Simulation summary

With ωB97M-V//r2SCAN+rVV10, we obtain for BCl3 adsorbed on amorphous SiO2 with 4.1 OH per nm² (coverage 0.69 per nm², intact) (remark: the same calculation in r2SCAN+rVV10 missed its lab check; one small patch, and a learned potential made the glass; the surface is metastable, as it has a lower form) an adsorption energy (negative if bound) of -0.80 eV.
Calculations on Hf(MeCp)2Me(OMe) adsorbed on Si(100)-(2×1), with one Cl on each dimer atom (coverage 0.42 × 10¹⁴ cm⁻², molecular state) with r2SCAN+rVV10 (remark: not checked against measurements; at best metastable, as a reacted form is lower in r2SCAN+rVV10) yield an adsorption energy (negative if bound) of -0.60 eV.